DFT results

Compound & Space group & Case & Method & Remark & Result \\
\hline
InAlGa2As3Sb & Pmm2 & -4.5% biaxial strain parallel to (010), zero out-of-plane strain & PBEsol & doubtful & energy relative to the unstrained cell 52.08 meV/atom \\
Ca2P & R-3m & - & r²SCAN+rVV10 & - & volume 34.7 Å³/atom \\
ZrSiO4 & I41/amd & +0.5% biaxial strain in the (100) plane & r²SCAN & doubtful & mean electron mass 3.42 m_e \\
MnFePt2 & Pmmm & - & PBEsol & - & energy of formation -0.31 eV/atom \\
SbTaSe4 & P-6m2 & -3% biaxial strain in the (0001) plane & MS2 & - & density of states within about 0.2 eV of the Fermi level 0.619 states/eV per atom \\
Al2InSb3 & P3m1 & uniaxial [1-100] strain of +1.5% & PBEsol & - & volume 32.0 Å³/atom \\
TiCdPAs & R3m & (0001) biaxial strain, ε = -1% & PBEsol & - & lowest optical phonon at the zone centre (negative if imaginary) 47.29 cm⁻¹ \\
Bi2InGaO6 & P-6m2 & - & GW (G₀W₀@PBE) & - & theoretical smallest direct gap 2.723 eV \\